Computed values

Sc5Pd4Sn in P4/mmm, #123
functional: DFT (r2SCAN)
modulus of rigidity (G): 34.8 GPa
Young's modulus of elasticity: 94.2 GPa
negative ratio of transverse to axial strain: 0.35
ρ: 6.78 g/cc
bulk modulus: 107 GPa
elastic anisotropy index Aᵁ: 0.05

SrLaFeSnO6 in Pc, #7
functional: r2SCAN+U
modulus of rigidity (G): 80.7 GPa
Young's modulus of elasticity: 209 GPa
negative ratio of transverse to axial strain: 0.29
ρ: 6.45 g/cc
bulk modulus: 167 GPa
elastic anisotropy index Aᵁ: 0.08

BaCa2(CO3)2F2 in Cmcm, #63
functional: DFT (r2SCAN)
modulus of rigidity (G): 33.7 GPa
Young's modulus of elasticity: 86.5 GPa
negative ratio of transverse to axial strain: 0.28
ρ: 3.63 g/cc
bulk modulus: 63.8 GPa
elastic anisotropy index Aᵁ: 0.16
observed: density = 3.62 g/cm³ (podlesnoite)

Ni6InAl in P4/mmm, #123
functional: DFT (r2SCAN)
modulus of rigidity (G): 83.6 GPa
Young's modulus of elasticity: 218 GPa
negative ratio of transverse to axial strain: 0.30
ρ: 8.69 g/cc
bulk modulus: 186 GPa
elastic anisotropy index Aᵁ: 1.3